DFT results

According to r2SCAN, Zr at the Cu(111)/B1-TaN(111) CSL interface (Ta termination) (1 solute per 0.72 nm², 13:9 surface unit cell match, twist angle 13.9°, TaN strain -2.3% and -2.3%) (remark: not checked against measurements; an idealized interface, with no sites tried inside the TaN; the partner has distorted; the conductor would break within itself first) has a surface segregation energy, substitutional solute in bulk Cu to the Cu fracture surface, negative if bound of -0.37 eV.